Simulation summary

compound; space group; case; method; remark; result; experiment
CuAlTe₂; I-42d; Pd-on-Cu substitution, 1 of 8 replaced; HSE; -; "calculated largest energy gap near the Fermi level 1.808 eV; calculated E_gap (HOMO-LUMO) 0.000 eV"; undoped CuAlTe2 (I-42d): band gap = 2.06 eV
In₄AlP₂As₃(010); Cm; 4.2 Å thick film; HSE; -; "average nearest-neighbour interatomic distance 2.464 angstrom; z_max − z_min of the slab's atomic positions 2.955 angstrom; separation of the closest pair of atoms 2.330 angstrom"; -
Au5In2; C2/c; (001) surface, 15.0 Å film; HISS; -; work function 4.48 eV; -
La₂NiAg; P2₁/m; -; vdW-DF2; -; density of electronic states g(E) within roughly 0.4 eV on either side of the Fermi level 0.939 states/eV per atom; -
AgCuAl₂S₄(100); I-42m; 13.3 Å thick film; GGA-PBEsol; -; electron affinity χ 5.19 eV; -
GaGeSb; R-3m; (10-11) surface, 14.5 Å film; HSE; -; calculated band gap 0.00 eV; -
Ru₂CoNi₃; P3m1; -; TM; doubtful: it includes the strain energy of another functional's geometry; formation energy per atom 0.14 eV/atom; -
Rh₂As₂TeSe; P2₁; -; BEEF-vdW; -; Debye temperature Θ_D from the average sound velocity 363.0 K; -
Ti₃In₂(0001); R-3m; 4.9 Å thick film; r²SCAN; doubtful: it includes the strain energy of another functional's geometry; surface energy per unit area 1.57 J/m2; -
Mg₃Ga; Pm-3m; -; r2SCAN-L; -; volume per atom 19.7 Å³ per atom; -
Sc4PdGa3; Pmm2; neutral Sc-on-Ga antisite (site 2 of 3), 32-atom cell; HSE; -; density of electronic states g(E) within roughly 0.4 eV on either side of the Fermi level 0.586 states/eV per atom; -
Nb2MoGe6; C222; (001) surface, 20.1 Å film; DFT-LDA; -; density of electronic states g(E) within roughly 0.2 eV on either side of the Fermi level 0.526 states/eV per atom; -
AuSn(110); Pnma; 9.9 Å thick film; GGA-PBEsol; -; calculated band gap 0.00 eV; bulk AuSn (B8_1, P63/mmc): band gap = 0 eV (a metal, no gap)
RhSn2; Fm-3m; Bi substituting for Sn, 1 in 16; HSE; doubtful; energy of substitution 0.44 eV; -
Pb₂SnSTe₂; P-3m1; -; HSE; -; calculated band gap 0.60 eV; -
LaCr₂Si₂C; P4/mmm; Mn-on-Cr substitution, 1 of 8 replaced; r²SCAN; doubtful: it includes the strain energy of another functional's geometry; energy of substitution -0.78 eV; -
Ba₄SiGe; R-3m; -; GGA-PBEsol; -; volume per atom 40.2 Å³ per atom; -
Sc₅Fe₂Cu; Fmmm; neutral Sc vacancy (5-fold site), cell size N_atoms = 32; vdW-DF-C09; -; "density of electronic states g(E) within roughly 0.4 eV on either side of the Fermi level 1.192 states/eV per atom; spin polarisation near the Fermi level -20.06 %; total spin magnetic moment of the cell 5.68 μB; largest local spin magnetic moment μ_spin 1.674 μB"; -
PbCd₄S₃Se₂; C2/m; Mn-on-Cd substitution (next to 3 S and 3 Se), 1 of 12 replaced; HSE; -; energy of substitution -0.76 eV; -
In₇P₆As; P1; neutral In vacancy (site 1 of 7), cell size N_atoms = 28; GGA-PBEsol; -; "mean outward displacement of first-shell atoms from the defect site -0.317 angstrom; maximum host-atom displacement 0.546 angstrom"; -
HfZrTi₃N₅; I4mm; -; HSE; -; density of electronic states g(E) within roughly 0.4 eV on either side of the Fermi level 0.335 states/eV per atom; -
Li₂IrBr₂Cl₄; P-1; -; rev-vdW-DF2; -; formation energy per atom -1.17 eV/atom; -
YScPd; Pnma; -; WC; -; calculated band gap 0.00 eV; -
Cr₈Ru; I4/mmm; -; r²SCAN; -; frequency of the lowest Γ-point optical mode (negative values denote imaginary frequencies) 160.2 cm^-1; -